Calculated properties

- monoclinic HfO2 [P21/c], S on O's site next to Zr on Hf's site, charge +1, spin 1/2, on the O site with 3 Hf at a mean 2.08 Å, about C1 symmetry, nucleus: O with 3 Hf at 2.06 to 2.23 Å and 1 S at 2.35 Å, 2.35 Å from the atom with the most spin: HSE06 (remark: this charge is never the stable one) isotropic ¹⁷O hyperfine coupling a -53.2 MHz, axial ¹⁷O hyperfine coupling b (A∥ = a + 2b) -45.8 MHz, quadrupole coupling eQVzz/h of ¹⁷O -3.17 MHz, field-gradient asymmetry η 0.31, net spin on the atom (in its Voronoi cell) 0.272 electrons, net s spin on the atom (in its PAW sphere) 0.008 electrons
- sapphire (Al$_2$O$_3$), Rh interstitial, charge +2, spin 1/2, about Ci symmetry, nucleus: O with 4 Al at 1.90 to 2.10 Å and 1 Rh at 2.01 Å, 2.01 Å from the atom with the most spin, mean of 4 alike: HSE06 isotropic ¹⁷O hyperfine coupling a -10.2 MHz, axial ¹⁷O hyperfine coupling b (A∥ = a + 2b) -2.81 MHz, quadrupole coupling eQVzz/h of ¹⁷O -3.33 MHz, field-gradient asymmetry η 0.77, net spin on the atom (in its Voronoi cell) 0.010 electrons, net s spin on the atom (in its PAW sphere) 0.001 electrons